Computed values

[WC] Ni₇Ge in Fm-3m, +3.6% (001) biaxial strain: net magnetic moment μ = 0.3 μ_B/atom